DFT results

dissociative electron ionisation of an isolated GaHCl molecule into GaCl⁺, atomic hydrogen and 2 outgoing electrons | B2GP-PLYP-D3(BJ)//ωB97X-D3(BJ) (remark: not checked against measurements) | Eth (thermochemical, 0 K) 10.74 eV
non-crystalline Al2O3 with 7.2 surface OH groups per square nanometer, reaction Mo(CO)6 → Mo(CO)5* + CO at a full inhibitor layer of isopropanol (bound by iPrOH + OH* → C3H7O* + H2O; 3.6 per nm²), less one molecule per cell,, in-plane cell area 1.11 nm², pressure of the gas 10 Pa | transition-state theory on ωB97M-V//r2SCAN+rVV10 (remark: not checked against measurements; one patch of a glass that a learned potential made; the slab has a lower form; with estimated vibrations) | base-10 logarithm of the per-site net rate in s⁻¹ at 150 °C, assuming no competing reactions -10.9 | base-10 logarithm of the per-site net rate in s⁻¹ at 250 °C, assuming no competing reactions -8.8 | base-10 logarithm of the per-site net rate in s⁻¹ at 350 °C, assuming no competing reactions -7.4